Computed values

| Formula | Method | Remark | per-path rate constant for hopping in the lowest-barrier direction at 25 °C [s⁻¹] | per-path rate constant for hopping in the lowest-barrier direction at 100 °C [s⁻¹] |
|---|---|---|---|---|
| a single Pd adatom on bare TiN(111), ending in Ti | transition-state theory on RPBE with rev-vdW-DF2's prefactor | the same calculation in r2SCAN+rVV10 missed its lab check on barriers; the program warned about an electronic state; the slab's magnetism may be an artefact | 1.7e+10 | 4.1e+10 |